{"formula": "beta-Si3N4", "sg": "P63/m", "case": "interstitial Si, charge +3, spin 1/2, about Cs symmetry, nucleus: N with 3 Si at 1.76 to 1.80 Å, 2.29 Å from the atom with the most spin", "xc": "DD-PBE0 on HSE06 geometries", "remark": "the sign means little, as η is near 1", "¹⁴N NQCC [MHz]": 0.64}
{"formula": "sinoite (Si₂N₂O)", "case": "N-site vacancy adjacent to C substituting for N, charge -1, spin 1/2, about C1 symmetry, nucleus: N with 3 Si at 1.70 to 1.75 Å, 1.75 Å from the atom with the most spin", "xc": "r²SCAN on HSE06 geometries", "¹⁴N NQCC [MHz]": -2.14, "spin-up minus spin-down electron count in the atom's Voronoi cell [electrons]": 0.051}
{"formula": "wurtzite AlN", "sg": "P6₃mc", "case": "Ge substituting for N, charge +1, spin 1, about Cs symmetry, nucleus: N with 4 Al at 1.86 to 1.90 Å, 3.05 Å from the atom with the most spin, mean of 2 alike", "xc": "r²SCAN on HSE06 geometries", "¹⁴N NQCC [MHz]": 0.29, "spin-up minus spin-down electron count in the atom's Voronoi cell [electrons]": 0.091}
{"formula": "wurtzite GaN", "sg": "P6₃mc", "case": "Ga-site vacancy adjacent to O substituting for N, charge 0, spin 1, about Cs symmetry, nucleus: N with 3 Ga at 1.87 to 1.88 Å, 3.44 Å from the atom with the most spin", "xc": "r²SCAN on HSE06 geometries", "remark": "the ground state is unsure", "¹⁴N NQCC [MHz]": -0.66, "spin-up minus spin-down electron count in the atom's Voronoi cell [electrons]": 0.199}